Simulation summary

K2Si2O5 (dipotassium disilicate) [Cc]; GGA-PBE; a-axis length: 16.810 Å; b lattice parameter: 11.399 Å; lattice parameter c: 10.122 Å; β: 116.64 degrees
MoF5 (molybdenum(V) fluoride) [C2/m]; B3LYP (remark: it relaxed far from the starting structure); local spin moment on Mo: 0.48 Bohr magnetons
filled skutterudite CeFe4P12 [Im-3]; GGA-PBE; E_f: -0.7 eV atom⁻¹
rock-salt cobaltous oxide [Fm-3m]; r2SCAN+D4; calculated smallest direct band-gap energy E_g,dir: 1.40 eV